Computed values

crystal	case	functional	remark	²⁷Al isotropic hyperfine coupling constant [MHz]	²⁷Al dipolar hyperfine coupling b (A∥ = a_iso + 2b) [MHz]
2H-aluminium nitride	Ge-on-Al substitution next to a Zr-on-Al substitution, charge -1, spin 1/2, about Cs symmetry, nucleus: Al with 4 N at 1.88 to 1.90 Å, 5.3 Å from the atom with the most spin, mean of 2 alike	r²SCAN on HSE06 geometries	the isotropic part lacks core polarization	9.43	0.65